F migration (inward) at TaSi2(10-12) (Si termination), F coverage 9.8 nm⁻² (10 per cell), least strongly bound atom, lowest-energy adsorption site → lowest-energy subsurface site (depth ≤ 2.15 Å), others stay on the surface by RPBE on rescaled rev-vdW-DF2 geometries (remark: not checked against measurements; the layer reconstructs the surface, and other reconstructions may be lower; metastable, as a structure with a displaced host atom lies lower; a lower minimum on the outer side makes the barrier from there higher; the saddle leads to a state with another adatom moved) -> E_a (overall, without ZPE) 3.22 eV
ScF3(100) at its fivefold site, ligand transfer F* + HBr → Br* + HF, which hands Br to a top Sc atom (originally bonded to 5 F), 1.62 nm² cell by ωB97M-V//r2SCAN+rVV10 (remark: r2SCAN+rVV10 missed its lab check on barriers; a higher saddle may lie on the way; a lower path may exist; the saddle covers only a later part of the step; the saddle may be that of another motion) -> transition-state energy relative to the initial state of the path 0.56 eV, TS energy relative to separated reactants -0.34 eV
amorphous In-Zn oxide (In:Zn = 2:1), O atom (bonded to 3 In and 1 Zn; 3.08 Å from the defect) at an O vacancy (charge 0; the missing O was bonded to 1 In and 2 Zn; nearest metals Zn at 1.7 Å, In at 1.8 Å, Zn at 2.4 Å, In at 3.5 Å and In at 3.5 Å) by HSE06 on r2SCAN geometries (remark: such values missed their lab check; a learned potential made the glass; includes a lasting rearrangement of the glass) -> ¹⁷O quadrupole coupling constant (C_Q) 3.71 MHz
the reaction Si2H6* → 2 SiH3* on Co/Si-terminated CoSi(100) precovered with 3.4 CH2CHCH2 per nm², 1.17 nm² cell by harmonic transition-state theory on rev-vdW-DF2 (remark: this method missed its lab check on clean surfaces' barriers; the layer rearranges into a higher form than its reference, and a lower one may exist; an adsorbed state may be short-lived; it may split as it lands; only an estimate, as no saddle converged) -> log10 of the forward rate constant in s⁻¹ at 200 °C 2.7, log10 of the forward rate constant in s⁻¹ at 300 °C 4.5, log10 of the forward rate constant in s⁻¹ at 400 °C 5.7
ZrB2 [P6/mmm], Be on B's site by RPBE on r2SCAN geometries (remark: not checked against measurements; may not be converged with the cell's size) -> dissolution energy of Be with elemental bulk Be and B as reference states 0.83 eV
baddeleyite (ZrO2), substitutional palladium on the zirconium site, charge +2, spin 1, about C1 symmetry, nucleus: Pd with 6 O at 1.94 to 2.10 Å, part of the defect, 1.99 Å from the atom with the most spin by r2SCAN on HSE06 geometries (remark: transition-metal guests' couplings missed their lab check; a lower, rearranged state exists; the orbital term is left out, and may be large) -> anisotropic hyperfine parameter b for ¹⁰⁵Pd (A∥ = a + 2b) 3.57 MHz
amorphous In-Ga oxide (In:Ga = 2:1), O atom (bonded to 2 In and 1 Ga; 2.84 Å from the defect) at interstitial H (charge -1; as a hydroxyl; nearest metals Ga at 2.5 Å, In at 2.6 Å, In at 2.7 Å, Ga at 2.8 Å and In at 3.5 Å) by LAK on r2SCAN geometries (remark: such values missed their lab check; a learned potential made the glass; it may ionize in a larger cell; metals trap two of the electrons, and in HSE06 such forms are almost never as stable as charge +1) -> ¹⁷O quadrupole coupling constant (C_Q) 4.65 MHz
amorphous InGaZnO4 with 6.9 OH per nm², band of the torsion of OH bonded to Ga (mixed with the bend of OH bonded to In and Zr; 2 modes per cell) at the reacting site after the step O-ZrCl3* + H2O → O-ZrCl2(OH)* + HCl (earlier: ZrCl4 binds at O-H and loses Cl as HCl), 1.2 nm² cell by rev-vdW-DF2 (remark: such values missed their lab check in r2SCAN+rVV10; one small patch, and a learned potential made the glass; other bonds also changed, which the equation doesn't show; the product may have lower forms) -> intensity-weighted mean harmonic frequency 459 cm^-1
RhAl [Pm-3m, No. 221], substitutional indium on the aluminum site by RPBE on r2SCAN geometries (remark: not checked against measurements) -> dissolution energy of In with elemental bulk In and Al as reference states 1.99 eV
lithium and vanadium co-doped AlN, hexagonal BN-like polymorph with planarity enforced, 8.33% and 8.33% of cation sites respectively, zero external stress, random alloy modelled by one Al40Li4V4N48 SQS by r2SCAN+rVV10 -> cell volume divided by the number of cation sites 19.60 Å^3, axial ratio c/a 1.263
NiAl [Pm-3m, No. 221], sheared along [11-1] on (112), cell otherwise free to relax by r2SCAN -> length of the most stretched Ni–Al bond at 0% shear strain 2.477 Å, length of the most stretched Ni–Al bond at 1.4% shear strain 2.482 Å, length of the most stretched Ni–Al bond at 3.5% shear strain 2.492 Å, length of the most stretched Ni–Al bond at 7% shear strain 2.512 Å, length of the most stretched Ni–Al bond at 10.5% shear strain 2.539 Å
Cl diffusion along the Σ3 (112)[1-10] symmetric tilt grain boundary in fcc Ir by RPBE (remark: the same calculation in r2SCAN missed its lab check) -> migration energy of the Cl–vacancy pair on Ir sites along [1-10] 2.00 eV, migration energy of the Cl–vacancy pair on Ir sites along [11-1] 2.08 eV, migration activation energy E_m of interstitial(cy) Cl parallel to [1-10] 0.95 eV, migration activation energy E_m of interstitial(cy) Cl parallel to [11-1] 2.68 eV
MgZn3Se4 [P-43m, No. 215], interstitial platinum atom, ordered alloy by r2SCAN with HSE06 band edges (remark: a lower state may be missing) -> highest stable defect charge state 2 e, lowest stable charge state 0.00 e
H-covered diamond(110), reaction CH3(g) + H* → CH4(g) (abstraction by a radical) at a surface C atom, 1.07 nm² cell by transition-state theory on RPBE//r2SCAN+rVV10 (remark: r2SCAN+rVV10 missed its lab check on barriers) -> log10 r (r in s⁻¹ per free site), from the gas phase at 1 Torr and 700 °C 1.2, log10 r (r in s⁻¹ per free site), from the gas phase at 1 Torr and 900 °C 1.8, log10 r (r in s⁻¹ per free site), from the gas phase at 1 Torr and 1100 °C 2.2
CH3CHCH2 adsorbed on Al/Cu-terminated θ-CuAl2(101) by detailed balance with unit sticking on optB88-vdW//rev-vdW-DF2 (remark: the same calculation in rev-vdW-DF2 missed its lab check on binding energies) -> log10 k_des (s⁻¹) at 200 °C 12.6, log10 k_des (s⁻¹) at 300 °C 13.4, log10 k_des (s⁻¹) at 400 °C 13.9
one Os adatom on a bare (010)-oriented NiSi surface (Pnma cell with its shortest axis along b) by rev-vdW-DF2 (remark: the same calculation in r2SCAN+rVV10 missed its lab check on barriers; probably depends on the cell's size; the thin slab distorts; the surface is metastable, as it has a lower form) -> ΔE_hop, second easiest direction 2.363 eV
reaction RhCp(CO)2* → RhCp(CO)* + CO* on Rh(211) by harmonic transition-state theory on rev-vdW-DF2 (remark: this method missed its lab check on barriers; an adsorbate's ring lies on the surface, and has nearly left its metal; the path may not begin at the reactant's pose; it probably has a faster way to split) -> log10 k_b (s⁻¹ per site, unit coverages) at 300 °C 9.1
α-cristobalite SiO2(101) surface with 4.9 single silanol groups/nm², reaction O-SnBr3* + NH3 → O-SnBr2(NH2)* + HBr (co-reactant's ligand exchange; following O-H* + SnBr4 → O-SnBr3* + HBr; the grafted Sn is bonded to one O of the surface), cell area 1.63 nm² by HSE06-D3(BJ)//r2SCAN+rVV10 -> lowest unoccupied eigenvalue of the final-state slab (E_vac = 0, any gas-phase product removed) -3.08 eV
wurtzite GaN [P63mc], Sc on Ga's site next to interstitial Be, charge +2, Cs symmetry, local vibrational mode: the 5th highest of 7, in a phonon gap by r2SCAN -> proportion of the vibrational mode's kinetic energy localised on the beryllium of the defect 0.30, normalized kinetic energy distribution (KED) weight in the mode for a neighboring N atom 1.63 Å away from the defect's Be 0.23, normalized kinetic energy distribution (KED) weight in the mode for a neighboring N atom 1.67 Å away from the defect's Be 0.13, normalized kinetic energy distribution (KED) weight in the mode for a neighboring N atom 1.68 Å away from the defect's Be 0.11, kinetic energy distribution (KED) fraction for one scandium atom in the vicinity of the defect 0.07, kinetic energy distribution (KED) fraction for one gallium atom 2.28 Å from the defect's beryllium 0.05
H interstitial defect in the vicinity of the monoclinic ZrO2(001)/a-SiO2 interface, site in a-SiO2 at 0.1 Å from interface no. 1, bound to 1 O in the +1 state and to 1 Si plus 1 Zr in the -1 state by HSE06 (remark: one site in one model; this method missed its lab check; includes rebonding) -> mass-weighted displacement ΔQ between charge states +1 and -1 6.2 amu^½ Å
the gas-phase ligand exchange In(CH3)3 + SnCl4 → In(CH3)2Cl + Sn(CH3)Cl3 by r2SCAN-D4//ωB97X-D3(BJ) (remark: not checked against measurements) -> enthalpy change from reactants to products at 298 K -98.6 kJ/mol
amorphous In-Ga-Zn oxide (In:Ga:Zn = 2:1:3), O atom (bonded to 2 In and 2 Zn; 3.10 Å from the defect) at interstitial H (charge -1; as a hydroxyl; nearest metals Zn at 2.3 Å, Zn at 2.4 Å, Zn at 2.5 Å, Zn at 2.6 Å and In at 2.8 Å) by LAK on r2SCAN geometries (remark: such values missed their lab check; a learned potential made the glass; metals trap two of the electrons, and in HSE06 such forms are almost never as stable as charge +1; includes a lasting rearrangement of the glass) -> ¹⁷O quadrupole coupling constant (C_Q) 1.47 MHz
Ta on the Al sublattice at the Σ5 (310)[001] symmetric tilt GB of Cu3Au-type Al3Sc, solute concentration at the boundary of 1 atom/1.06 nm² by RPBE (remark: not checked against measurements) -> segregation energy at the most stable site, relative to a substitutional site in bulk Al3Sc (negative = favorable segregation) -1.33 eV
hydroxylated α-Al2O3(0001), with 15.3 bridging OH per nm², reaction O-SiH3* + H2O → O-SiH2(OH)* + H2 (co-reactant's ligand exchange; following O-H* + SiH3(NiPr2) → O-SiH3* + HNiPr2; the grafted Si is bonded to one O of the surface), 1.37 nm² cell by transition-state theory on RPBE//r2SCAN+rVV10 (remark: r2SCAN+rVV10 missed its lab check on barriers) -> log10 of the barrier-crossing rate in s⁻¹ per vacant site from the gas phase at 100 °C and 1 Torr -18.0, log10 of the barrier-crossing rate in s⁻¹ per vacant site from the gas phase at 200 °C and 1 Torr -14.0, log10 of the barrier-crossing rate in s⁻¹ per vacant site from the gas phase at 300 °C and 1 Torr -11.4, log10 of the barrier-crossing rate in s⁻¹ per vacant site from the gas phase at 400 °C and 1 Torr -9.6, common logarithm of the rate coefficient in s⁻¹ for reaction from the adsorbed state at T = 100 °C -10.3, common logarithm of the rate coefficient in s⁻¹ for reaction from the adsorbed state at T = 200 °C -5.8
hydroxylated wurtzite ZnO(10-10) slab with surface densities of 3.0 terminal OH, 3.0 bridging OH and 3.0 H2O per nm², O atom (in CHO2; bonded to C, and to Zn of the surface) of reacted HCOOH (split into CHO2 (on Zn) and H (on O)), at a coverage of 0.75/nm² by r2SCAN ΔSCF on r2SCAN+rVV10 geometries (remark: other products may be lower) -> O 1s core ionization energy (relative to the vacuum level of the surface with no adsorbate, calibrated using one experimental peak) 536.54 eV, O 1s binding energy shift relative to the substrate peak 1.59 eV, O 1s initial-state shift vs. the substrate line 0.23 eV, O 1s final-state shift vs. the substrate line 1.36 eV
[Ni(HO2)(H2O2)(O2)(H2O)3](aq), octahedral, quartet, ligand bound by 2 O and 1 OH, protonated at O ×2 and coordinated O; ligand, in any protonation state: peroxide by ωB97M-V/SMD//B3LYP-D4 with no outer waters (remark: a ligand is largely a radical, so the oxidation state is only formal) -> minimum Wiberg bond index between Ni and the ligand's O atoms 0.23, maximal Wiberg bond index from Ni to a ligand O atom 0.24, Wiberg bond order from Ni to the ligand's OH 0.13, lowest Ni–O(H2O) WBI 0.14, highest Wiberg bond index (WBI) between Ni and a coordinated water molecule 0.16
B-Nb2O5, interstitial nitrogen atom by DD-RSH-CAM (remark: this charge state isn't settled) -> nearest-neighbor N-O distance (charge state +3) 1.23 Å, nearest-neighbor N-O distance (charge state 0) 1.26 Å, nearest-neighbor N-O distance (charge state -1) 1.28 Å, nearest-neighbor N-Nb distance (charge state -3) 2.11 Å
interstitial O2 molecule in a-InGaO with In:Ga = 3:1, avg. of sites next to voids, E_C − E_F = 0, ref. O2(g) by HSE06 (remark: a learned potential made the glass; not checked against measurements, and a related check on crystals missed; without dispersion) -> formation energy of the defect in the 0 charge state 1.51 eV, formation energy of the defect in the -1 charge state 0.94 eV, formation energy of the defect in the -2 charge state 0.80 eV
In-P bond breaking by HF(aq) in InP modeled as an In(OH)2(H2O)-PH2 cluster, 1 M etchant, 2 more waters treated explicitly, bond from the metal to the incoming group forms first by r2SCAN-D4/SMD//B3LYP-D4 (remark: this method missed its lab check; the change with temperature is unreliable; the metal has fewer neighbors than in many solids, so may react far more easily than its film; the metal may hold too few waters; ωB97M-V's barriers on metals are below measured ones) -> log10 of the reaction rate per bond in 1/s from the Eyring equation at 80 °C with 1 M etchant 0.3
(0001) surface of AlN with three fluorine atoms for every four outermost aluminum atoms, surface Al atom (bonded to 3 N; 2.1 Å below the adsorbate-free surface's top heavy atom) beside intact adsorbed pyridine, at a coverage of 1.00/nm² by r2SCAN ΔSCF on r2SCAN+rVV10 geometries (remark: its lab check passed, but had no case like this; the slab has an unscreened polarization field; a bond of the surface opens) -> Al 2p3/2 final-state shift vs. the substrate line 0.11 eV
As dangling bond (backed by one Al, one Ga and one In) with added NH2 near the interface of Al2O3 on As-terminated In0.5Ga0.5As(001), bottom As-terminated (001) In0.5Ga0.5As/Al2O3 interface #2, site 0.8 Å into In0.5Ga0.5As by r2SCAN (remark: one site in one model; the passivant also bonds to other atoms; this method missed its lab check) -> d(N-H), q = 0 1.023 Å, harmonic N–H stretching wavenumber in charge state 0 3352 cm^-1, anharmonic N–H stretch-mode frequency at charge state 0 3160 cm^-1, harmonic N-D stretch wavenumber at charge state 0 2449 cm^-1, anharmonic N–D stretching-mode wavenumber (q = 0) 2347 cm^-1
amorphous In-Ga mixed oxide with a molar In-to-Ga ratio of 1:1, O atom (bonded to 2 In and 1 Ga; 1.79 Å from the defect) at interstitial H (charge +1; as a hydroxyl; nearest metals Ga at 2.4 Å, Ga at 2.4 Å, In at 2.8 Å, In at 2.9 Å and Ga at 3.0 Å) by r2SCAN (remark: not checked against measurements; a learned potential made the glass; includes a lasting rearrangement of the glass; without the cell's charged background, about 0.2 eV higher per unit of positive charge; with the core hole its sign may differ) -> ΔE_B(O 1s, initial state) with respect to the pristine-film O average 0.00 eV, initial-state contribution to the O 1s binding energy shift, referenced to the same atom with no defect present 0.50 eV